DFT results

PBEsol+SOC run on IrAl2BiO8 [Cmmm] finished: largest local spin magnetic moment μ_spin = 0.045 μ_B